Compound, Symmetry, Method, me* (DOS) [m0], Effective conduction band density of states (300 K) [per cm³], ΔE to next CB (same spin) [eV], Hole effective mass mh* [m0], Valence band DOS mass [m0], Nv at room temperature [per cm³]
Ni2NaRbCl8, "R-3, no. 148", r2SCAN+U+rVV10, 12, 9.9e+20, 0.00, 6.1, 7.6, 5.2e+20